First-principles data

r2SCAN+U gives Cs$_{2}$NaFeF$_{6}$ (Fm-3m) an elastic stiffness constant C$_{11}$ of 63.1 GPa, an elastic stiffness constant C$_{12}$ of 32.3 GPa and an elastic stiffness constant C$_{44}$ of 26.8 GPa.